Calculated properties

Q: What does DD-PBE0 on HSE06 geometries give for vanadium in an interstitial position in silicon (Si) (charge 0, spin 5/2, about Td symmetry, nucleus: V with 10 Si at 2.49 to 2.73 Å, part of the defect and with the most spin) (remark: transition-metal guests' couplings missed their lab check; the ground state is unsure; the orbital term is left out, and may be large)?
A: The isotropic ⁵¹V hyperfine coupling constant is -40.2 MHz and the ⁵¹V anisotropic hyperfine coupling constant b (A∥ = A_iso + 2b) is 0.00 MHz.